Computed values

* trigonal GaInSb2(11-20) surface in P3m1, trigonal, 4.4 Å film: LDA ionization energy 5.25 eV
* S5TeW3, nanosheet: PBEsol (remark: doubtful) ionization energy 5.12 eV
* orthorhombic SbZn(001) surface, 12.1 Å film: r2SCAN ionization energy 4.70 eV
* cubic InP(110) surface in F-43m, cubic, 6.3 Å film: HSE06@PBE ionization energy 5.62 eV; vs expt.: ionisation energy 5.69 eV ((110) face, photothreshold)
* tetragonal HfS2(110) surface in I-42d, tetragonal, 7.8 Å film: LDA (remark: doubtful: the cells may differ in a second way, such as a distortion that only some of them made, so their differences needn't come from the stated change) ionization energy 6.80 eV
* rhombohedral InNaSe2(11-20) surface in R-3m, rhombohedral, 4.0 Å film: HSE06@PBE ionization energy 6.19 eV
* t-HfO2(100) surface, 10.7 Å film: r2SCAN ionization energy 5.98 eV
* CdHgS2, (11-20) film, about 8 Å thick: HSE06 ionization energy 6.51 eV